Task: estimate the PBEsol + transition-state theory with r2SCAN vibrations result for AlCu3 (Pmmn, orthorhombic) (0.2 at.% excess Al, with the a axis shorter than b) (remark: the same calculation in r2SCAN missed its lab check on diffusion in compounds; leaves out a mechanism that could be faster; a lower path may exist).
Answer: Arrhenius activation energy at 300 °C of the net-transport (not tracer) diffusivity of whole formula units (along b) 1.70 eV, log10 of the net-transport (not tracer) diffusivity of whole formula units in cm²/s at 100 °C (along b) -26.7, log10 of the net-transport (not tracer) diffusivity of whole formula units in cm²/s at 300 °C (along b) -18.6 and log10 of the net-transport (not tracer) diffusivity of whole formula units in cm²/s at 400 °C (along b) -16.4

Task: estimate the RPBE + transition-state theory with r2SCAN vibrations result for Al2Cu (I4/mcm, tetragonal) (0.2 at.% excess Al) (remark: the same calculation in r2SCAN missed its lab check on diffusion in compounds; a lower path may exist).
Answer: Arrhenius activation energy at 300 °C of the net-transport (not tracer) diffusivity of whole formula units (in the basal plane) 1.78 eV, log10 of the net-transport (not tracer) diffusivity of whole formula units in cm²/s at 100 °C (in the basal plane) -24.5, log10 of the net-transport (not tracer) diffusivity of whole formula units in cm²/s at 300 °C (in the basal plane) -16.1 and log10 of the net-transport (not tracer) diffusivity of whole formula units in cm²/s at 400 °C (in the basal plane) -13.8

Task: estimate the PBEsol + transition-state theory with r2SCAN vibrations result for Ru2Si (Pnma, orthorhombic) (0.2 at.% excess Si) (remark: the same calculation in r2SCAN missed its lab check on diffusion in compounds; a lower path may exist).
Answer: Arrhenius activation energy at 300 °C of the net-transport (not tracer) diffusivity of whole formula units (along c) 3.31 eV, log10 of the net-transport (not tracer) diffusivity of whole formula units in cm²/s at 100 °C (along c) -46.6, log10 of the net-transport (not tracer) diffusivity of whole formula units in cm²/s at 300 °C (along c) -31.0 and log10 of the net-transport (not tracer) diffusivity of whole formula units in cm²/s at 400 °C (along c) -26.7

Task: estimate the PBEsol + transition-state theory with r2SCAN vibrations result for YAl3 (P63/mmc, hexagonal) (0.2 at.% excess Y) (remark: the same calculation in r2SCAN missed its lab check on diffusion in compounds; a lower path may exist).
Answer: Arrhenius activation energy at 300 °C of the net-transport (not tracer) diffusivity of whole formula units (along c) 1.79 eV, log10 of the net-transport (not tracer) diffusivity of whole formula units in cm²/s at 100 °C (along c) -26.7, log10 of the net-transport (not tracer) diffusivity of whole formula units in cm²/s at 300 °C (along c) -18.2 and log10 of the net-transport (not tracer) diffusivity of whole formula units in cm²/s at 400 °C (along c) -15.9

Q: What does PBEsol + transition-state theory with r2SCAN vibrations give for NbSi2 (P6222, hexagonal) (0.2 at.% excess Si) (remark: the same calculation in r2SCAN missed its lab check on diffusion in compounds; a lower path may exist)?
A: The Arrhenius activation energy at 300 °C of the net-transport (not tracer) diffusivity of whole formula units (along c) is 4.23 eV, the log10 of the net-transport (not tracer) diffusivity of whole formula units in cm²/s at 100 °C (along c) is -60.7, the log10 of the net-transport (not tracer) diffusivity of whole formula units in cm²/s at 300 °C (along c) is -40.8 and the log10 of the net-transport (not tracer) diffusivity of whole formula units in cm²/s at 400 °C (along c) is -35.3.

Task: estimate the RPBE + transition-state theory with r2SCAN vibrations result for Pt2Si (I4/mmm, tetragonal) (0.2 at.% excess Si) (remark: the same calculation in r2SCAN missed its lab check on diffusion in compounds; a lower path may exist).
Answer: Arrhenius activation energy at 300 °C of the net-transport (not tracer) diffusivity of whole formula units (along c) 1.79 eV, log10 of the net-transport (not tracer) diffusivity of whole formula units in cm²/s at 100 °C (along c) -26.9, log10 of the net-transport (not tracer) diffusivity of whole formula units in cm²/s at 300 °C (along c) -18.4 and log10 of the net-transport (not tracer) diffusivity of whole formula units in cm²/s at 400 °C (along c) -16.1

Task: estimate the r2SCAN + transition-state theory with r2SCAN vibrations result for NiAl (Pm-3m) (0.2 at.% excess Ni) (remark: this method missed its lab check on diffusion in compounds; a lower path may exist).
Answer: Arrhenius activation energy at 300 °C of the net-transport (not tracer) diffusivity of whole formula units 3.06 eV, log10 of the net-transport (not tracer) diffusivity of whole formula units in cm²/s at 100 °C -44.6, log10 of the net-transport (not tracer) diffusivity of whole formula units in cm²/s at 300 °C -30.5, log10 of the net-transport (not tracer) diffusivity of whole formula units in cm²/s at 400 °C -26.4, prefactor of the net-transport (not tracer) diffusivity of whole formula units 0.0003 cm²/s and activation volume of the net-transport (not tracer) diffusivity of whole formula units 1.13 atomic volumes

Task: estimate the r2SCAN + transition-state theory with r2SCAN vibrations result for Ti5Si3 (P63/mcm) (0.2 at.% excess Ti) (remark: this method missed its lab check on diffusion in compounds; a lower path may exist; uses lower magnetic states in which it wasn't relaxed).
Answer: Arrhenius activation energy at 300 °C of the net-transport (not tracer) diffusivity of whole formula units (in the basal plane) 4.85 eV, log10 of the net-transport (not tracer) diffusivity of whole formula units in cm²/s at 100 °C (in the basal plane) -65.1, log10 of the net-transport (not tracer) diffusivity of whole formula units in cm²/s at 300 °C (in the basal plane) -42.2, log10 of the net-transport (not tracer) diffusivity of whole formula units in cm²/s at 400 °C (in the basal plane) -35.9, prefactor of the net-transport (not tracer) diffusivity of whole formula units (in the basal plane) 3 cm²/s and activation volume of the net-transport (not tracer) diffusivity of whole formula units (in the basal plane) 0.23 atomic volumes

Q: What does r2SCAN + transition-state theory with r2SCAN vibrations give for NiAl3 (Pnma, orthorhombic) (0.2 at.% excess Al) (remark: this method missed its lab check on diffusion in compounds; leaves out a mechanism that could be faster; a lower path may exist)?
A: The Arrhenius activation energy at 300 °C of the net-transport (not tracer) diffusivity of whole formula units (along c) is 2.70 eV, the log10 of the net-transport (not tracer) diffusivity of whole formula units in cm²/s at 100 °C (along c) is -38.1, the log10 of the net-transport (not tracer) diffusivity of whole formula units in cm²/s at 300 °C (along c) is -25.4, the log10 of the net-transport (not tracer) diffusivity of whole formula units in cm²/s at 400 °C (along c) is -21.9, the prefactor of the net-transport (not tracer) diffusivity of whole formula units (along c) is 0.02 cm²/s and the activation volume of the net-transport (not tracer) diffusivity of whole formula units (along c) is 0.51 atomic volumes.

Q: What does PBEsol + transition-state theory with r2SCAN vibrations give for AlOs (Pm-3m, cubic) (0.2 at.% excess Os) (remark: the same calculation in r2SCAN missed its lab check on diffusion in compounds; a lower path may exist)?
A: The Arrhenius activation energy at 300 °C of the net-transport (not tracer) diffusivity of whole formula units is 4.95 eV, the log10 of the net-transport (not tracer) diffusivity of whole formula units in cm²/s at 100 °C is -66.7, the log10 of the net-transport (not tracer) diffusivity of whole formula units in cm²/s at 300 °C is -43.9 and the log10 of the net-transport (not tracer) diffusivity of whole formula units in cm²/s at 400 °C is -37.4.

Task: estimate the PBEsol + transition-state theory with r2SCAN vibrations result for TiSi (Pnma, orthorhombic) (0.2 at.% excess Si) (remark: the same calculation in r2SCAN missed its lab check on diffusion in compounds; leaves out a mechanism that could be faster; a lower path may exist).
Answer: Arrhenius activation energy at 300 °C of the net-transport (not tracer) diffusivity of whole formula units (along b) 3.80 eV, log10 of the net-transport (not tracer) diffusivity of whole formula units in cm²/s at 100 °C (along b) -54.2, log10 of the net-transport (not tracer) diffusivity of whole formula units in cm²/s at 300 °C (along b) -36.4 and log10 of the net-transport (not tracer) diffusivity of whole formula units in cm²/s at 400 °C (along b) -31.4

Q: What does r2SCAN + transition-state theory with r2SCAN vibrations give for AlHf (Cmcm, orthorhombic) (0.2 at.% excess Al) (remark: this method missed its lab check on diffusion in compounds; a lower path may exist)?
A: The Arrhenius activation energy at 300 °C of the net-transport (not tracer) diffusivity of whole formula units (along c) is 4.02 eV, the log10 of the net-transport (not tracer) diffusivity of whole formula units in cm²/s at 100 °C (along c) is -56.8, the log10 of the net-transport (not tracer) diffusivity of whole formula units in cm²/s at 300 °C (along c) is -38.1, the log10 of the net-transport (not tracer) diffusivity of whole formula units in cm²/s at 400 °C (along c) is -32.8, the prefactor of the net-transport (not tracer) diffusivity of whole formula units (along c) is 0.002 cm²/s and the activation volume of the net-transport (not tracer) diffusivity of whole formula units (along c) is 1.03 atomic volumes.

Task: estimate the RPBE + transition-state theory with r2SCAN vibrations result for Ni2Si (Pnma, orthorhombic) (stoichiometric crystal) (remark: the same calculation in r2SCAN missed its lab check on diffusion in compounds; a lower path may exist).
Answer: Arrhenius activation energy at 300 °C of the net-transport (not tracer) diffusivity of whole formula units (along c) 2.49 eV, log10 of the net-transport (not tracer) diffusivity of whole formula units in cm²/s at 100 °C (along c) -35.4, log10 of the net-transport (not tracer) diffusivity of whole formula units in cm²/s at 300 °C (along c) -23.7 and log10 of the net-transport (not tracer) diffusivity of whole formula units in cm²/s at 400 °C (along c) -20.4

Task: estimate the PBEsol + transition-state theory with r2SCAN vibrations result for CoSi2 (Fm-3m, cubic) (0.2 at.% excess Co) (remark: the same calculation in r2SCAN missed its lab check on diffusion in compounds; a lower path may exist).
Answer: Arrhenius activation energy at 300 °C of the net-transport (not tracer) diffusivity of whole formula units 3.95 eV

Q: What does PBEsol + transition-state theory with r2SCAN vibrations give for TiSi2 (Cmcm) (0.2 at.% excess Si) (remark: the same calculation in r2SCAN missed its lab check on diffusion in compounds; leaves out a mechanism that could be faster; a lower path may exist)?
A: The Arrhenius activation energy at 300 °C of the net-transport (not tracer) diffusivity of whole formula units (along a) is 3.85 eV, the log10 of the net-transport (not tracer) diffusivity of whole formula units in cm²/s at 100 °C (along a) is -52.0, the log10 of the net-transport (not tracer) diffusivity of whole formula units in cm²/s at 300 °C (along a) is -33.9 and the log10 of the net-transport (not tracer) diffusivity of whole formula units in cm²/s at 400 °C (along a) is -28.9.

Q: What does r2SCAN + transition-state theory with r2SCAN vibrations give for AlCu (C2/m, monoclinic) (stoichiometric crystal, cell with β = 125°) (remark: this method missed its lab check on diffusion in compounds; leaves out a mechanism that could be faster; a lower path may exist)?
A: The Arrhenius activation energy at 300 °C of the net-transport (not tracer) diffusivity of whole formula units (along b) is 1.89 eV, the log10 of the net-transport (not tracer) diffusivity of whole formula units in cm²/s at 100 °C (along b) is -26.3, the log10 of the net-transport (not tracer) diffusivity of whole formula units in cm²/s at 300 °C (along b) is -17.4, the log10 of the net-transport (not tracer) diffusivity of whole formula units in cm²/s at 400 °C (along b) is -15.0, the prefactor of the net-transport (not tracer) diffusivity of whole formula units (along b) is 0.1 cm²/s and the activation volume of the net-transport (not tracer) diffusivity of whole formula units (along b) is 0.36 atomic volumes.